Calculated properties

Compound	Space group	Case	Method	Result	measured
beta-quartz SiO2	-	(10-10) biaxial strain, ε = -0.75%	SCAN	electron band mass 0.52 m_e	SiO2 (amorphous): electron mass = 0.5 m_e (film, tunnelling effective mass, thermally grown thin oxide, Fowler-Nordheim tunnelling)
TiNbCSi	R3m	pressurized to 2.5 GPa	SevenNet-l3i5 (machine-learned potential)	V/N 13 Å³/atom	-